Task: estimate the RPBE result for the Σ11 (441)/(-2-25)[1-10] asymmetric tilt grain boundary in bcc Mo (remark: the same calculation in r2SCAN missed its lab check).
Answer: γ_GB 1.953 J/m2

Q: What does r2SCAN give for the (11-21)[1-100] STGB in hcp Re (remark: this method missed its lab check)?
A: The γ_GB is 0.17 J/m2 and the excess volume per unit interface area is 0.01 Å.

Task: estimate the r2SCAN result for the (302)[010] symmetric tilt grain boundary in rutile SnO2 (remark: not checked against measurements; a lower structure may exist).
Answer: γ_GB 1.882 J/m2 and interfacial excess volume per unit area 0.15 Å

Q: What does PBEsol give for the Σ19 (331)[1-10] symmetric tilt grain boundary in rock-salt TiN (remark: not checked against measurements)?
A: The γ_GB is 2.397 J/m2.

Task: estimate the RPBE result for the (31-44) twin boundary in hcp Hf (remark: the same calculation in r2SCAN missed its lab check; may depend on the cell's size).
Answer: γ_GB 0.917 J/m2

Q: What does RPBE give for the asymmetric 52.2° grain boundary (5 -11 3)/(-5 -9 7) (Σ31) in CsCl-type IrAl (remark: not checked against measurements; may depend on the cell's size)?
A: The γ_GB is 1.3 J/m2.

Q: What does r2SCAN give for the 60° (-3 3 -4)/(0 3 -1) asymmetric grain boundary in θ-CuAl2 (remark: not checked against measurements; sensitive to the k-points)?
A: The γ_GB is 0.3 J/m2.

Task: estimate the PBEsol result for the Σ29 (520)[001] symmetric tilt grain boundary in fluorite NiSi2 (remark: not checked against measurements; a lower structure may exist; may depend on the cell's size).
Answer: γ_GB 1.043 J/m2

Task: estimate the r2SCAN result for the β-Ga2O3 (-101) twin boundary (remark: not checked against measurements).
Answer: γ_GB 1.146 J/m2 and interfacial excess volume per unit area 0.08 Å

Task: estimate the RPA result for the Σ5 (210)[001] symmetric tilt grain boundary in diamond-cubic Si (remark: not checked against measurements; a coarse k-mesh).
Answer: γ_GB 0.448 J/m2

Task: estimate the RPBE result for the Σ51 (551)[1-10] symmetric tilt grain boundary in fluorite CoSi2 (remark: not checked against measurements; may include another fault beside the boundary; a lower structure may exist; may depend on the cell's size).
Answer: γ_GB 0.805 J/m2

Q: What does PBEsol give for the Σ9 (114)[1-10] symmetric tilt grain boundary in diamond-cubic Ge (remark: not checked against measurements; a lower structure may exist; may depend on the cell's size; the boundary is a wide layer)?
A: The γ_GB is 0.296 J/m2.